Computed values

PET-MAD-S 1.6 (machine-learned potential) run on niobium molybdenum germanide (NbMoGe4) (C2/m, no. 12) (remark: without LO-TO splitting) finished: highest-frequency Γ mode without LO–TO splitting = 260 1/cm
DFT-r2SCAN run on Na2BaSiSe4 (I-42m, no. 121) finished: lattice constant a = 7.427 angstrom, cell parameter along the c axis = 8.161 angstrom
HSE03 run on Nb5Sn (Cmmm), (100) surface, 4.6 Å film finished: vacuum work function = 4.47 eV
SevenNet-l3i5+D3(BJ) (machine-learned potential) run on AlZn2SbO6 (R3, no. 146) finished: G_Hill = 94.59 GPa, VRH Young's modulus = 243.9 GPa, C11 = 353.5 GPa, C12 = 152.8 GPa, C13 = 116.4 GPa, C33 = 278.0 GPa
DFT-PBEsol run on Y2ScGa9 intermetallic (P4/mmm, no. 123), substitutional Lu impurity at the Y site, 1 in 4 finished: lattice constant a = 4.140 angstrom, cell parameter along the c axis = 12.46 angstrom, ⟨d_NN⟩ (dopant site, 12-fold coordination) = 2.936 angstrom, relative change in volume per atom = -0.946 %
HSE06+D3 run on Hf3Zr2S8Te2 (Cm, no. 8), sheet, 1 layer finished: ionization energy = 5.51 eV
DFT-HSE06 run on Sc2PtPdGa4 intermetallic (Amm2, no. 38), (010) surface plane, 4.2 Å film finished: vacuum work function = 4.23 eV
DFT-PBEsol run on Ti3Sn (Pm-3n), Cd substituting for Sn, 1 in 8 finished: electronic density of states near the Fermi level (within about 0.4 eV) = 1.465 states/eV per atom
SOGGA11 run on gold silver indium antimonide (Au7AgIn2Sb2) (I4/mmm, no. 139), substitutional P impurity at the Sb site, 1 in 4 finished: substitution energy E_sub = 0.85 eV
DFT-r2SCAN run on vanadium sulfide (V5S8) (C2/m, no. 12), substitutional Li impurity at the vanadium site (site 1 of 3), 1 in 10 finished: lattice constant a = 11.62 angstrom, lattice parameter b = 6.793 angstrom, cell parameter along the c axis = 8.139 angstrom, ⟨d_NN⟩ (dopant site, 6-fold coordination) = 2.526 angstrom, relative change in volume per atom = 4.457 %
HSE12 run on HfCuZn (P-62m), (10-10) surface, 17.5 Å film finished: vacuum work function = 3.91 eV
GAM run on BaPt2Zn4 intermetallic, (100) film, about 8 Å thick (on the ordered crystal's own axes) finished: vacuum work function = 3.77 eV